DFT results

Calculations on the (001) surface plane of ZnWO$_{4}$ in P2/c (7.5 Å film) with PET-OMat-S (machine-learned potential) yield a specific surface energy of 1.11 J/m². With PBE, we obtain for the (100) surface plane of LaCuOSe in P4/nmm (6.1 Å film) a specific surface energy of 0.69 J/m². With PBE, we obtain for the (100) surface of K4OI2 in I4/mmm (8.0 Å film) a specific surface energy of 0.18 J/m². Calculations on the (11-20) surface plane of LuYPCl in R3m (5.9 Å film) with PBEsol yield a specific surface energy of 1.12 J/m². Calculations on the (010) surface of In4AlGaAs6 in Cm (18.9 Å film) with r2SCAN+D3(BJ)-ATM yield a specific surface energy of 0.72 J/m². With WC, we obtain for the (001) surface plane of ScAu$_{2}$ in I4/mmm (8.8 Å film) (remark: doubtful: it includes the strain energy of another functional's geometry) a specific surface energy of 2.01 J/m². With optB88-vdW, we obtain for the (100) surface plane of NbP in I4$_{1}$md (10.0 Å film) (remark: doubtful: it includes the strain energy of another functional's geometry) a specific surface energy of 2.80 J/m². Calculations on the (110) surface plane of ordered Hf$_{0.5}$Zr$_{0.5}$C in P4/mmm (4.7 Å film) with LDA (remark: doubtful: it includes the strain energy of another functional's geometry) yield a specific surface energy of 2.23 J/m². With PBE, we obtain for the (10-10) surface plane of C14 Laves phase KAu$_{2}$ in P6$_{3}$/mmc (5.0 Å film) a specific surface energy of 0.35 J/m². With PET-OMat-S (machine-learned potential), we obtain for the (100) surface plane of Hf$_{2}$CSi in Pmn2$_{1}$ (9.6 Å film) a specific surface energy of 2.11 J/m². Calculations on the (10-10) surface plane of Li$_{2}$HfF$_{6}$ in P-31m (4.3 Å film) with PET-MAD-S 1.6 (machine-learned potential) yield a specific surface energy of 0.40 J/m². With vdW-DF-C09, we obtain for the (010) surface plane of TiNb$_{2}$N$_{3}$ in Cmcm (15.3 Å film) (remark: doubtful: it includes the strain energy of another functional's geometry) a specific surface energy of 2.79 J/m². With PBE, we obtain for the (110) surface plane of TiNbCN in P4/mmm (4.3 Å film) (remark: doubtful: it includes the strain energy of another functional's geometry) a specific surface energy of 1.48 J/m². With PBE, we obtain for the (10-10) surface plane of Ti$_{2}$NCl in P-3m1 (5.3 Å film) (remark: doubtful: it includes the strain energy of another functional's geometry) a specific surface energy of 0.16 J/m². Calculations on the (100) surface plane of CdZn$_{2}$S$_{2}$Se in Imm2 (3.9 Å film) with PBEsol yield a specific surface energy of 0.35 J/m². Calculations on the (100) surface plane of alpha-KHF$_{2}$ in I4/mcm (8.2 Å film) with PET-OMAD-S (machine-learned potential) yield a specific surface energy of 0.22 J/m². With PET-MAD-S 1.6 (machine-learned potential), we obtain for the (11-20) surface plane of PbSn$_{2}$Se$_{3}$ in P-3m1 (8.5 Å film) a specific surface energy of 0.21 J/m². With SevenNet-l3i5 (machine-learned potential), we obtain for the (11-20) surface of Ga2AlPAs2 in P3m1 (6.0 Å film) a specific surface energy of 0.68 J/m². Calculations on the (010) surface of NaY2ScS4 in C2/m (9.7 Å film) with r2SCAN (remark: doubtful: it includes the strain energy of another functional's geometry) yield a specific surface energy of 1.07 J/m². Calculations on the (11-20) surface plane of WZ InAs (6.5 Å film) with PBE yield a specific surface energy of 0.43 J/m². Measurements on InAs (F-43m) find a surface energy of 0.43 J/m² (single crystal, (110) face, indentation). With PBEsol, we obtain for the (110) surface plane of B2 CoFe (5.9 Å film) a specific surface energy of 2.69 J/m². Calculations on the (010) surface plane of SiO$_{2}$ in Pna2$_{1}$ (10.6 Å film) with revPBE (remark: doubtful: it includes the strain energy of another functional's geometry) yield a specific surface energy of 1.77 J/m². Measurements on SiO2 (amorphous) find a mean surface energy of 0.26 J/m² (siloxane (Si-O-Si) surface). Calculations on the (11-20) surface plane of Hf$_{3}$N$_{2}$ in R3m (9.6 Å film) with SevenNet-0 (machine-learned potential) yield a specific surface energy of 1.43 J/m². With PBEsol, we obtain for the (001) surface plane of Nb$_{3}$CN$_{2}$ in Immm (14.1 Å film) a specific surface energy of 2.13 J/m².